First-principles data

Zr5TiN6 (space group P-3m1), neutral point defect Ti_Zr (site 1 of 3), 36-atom supercell, referenced to the pure elements
functional: DFT (LDA)
remark: doubtful: it includes the strain energy of another functional's geometry
E_form: 0.68 eV

Pd2AgCu3 (space group P4/mmm), (101) surface, 5.7 Å film
functional: TM
remark: doubtful: it includes the strain energy of another functional's geometry
E_surf: 2.03 J/m²

ScTiN (space group Pnma), (100) surface plane, 10.6 Å thick film
functional: MS-PBEl
remark: doubtful: the cells may differ in a second way, such as a distortion that only some of them made, so their differences needn't come from the stated change
E_vac − E_F: 3.21 eV

RhPt2Zn (space group I4/mmm), neutral point defect V_Pt, 32-atom supercell, referenced to the pure elements
functional: MACE-MPA-0 (machine-learned potential)
E_form: 1.45 eV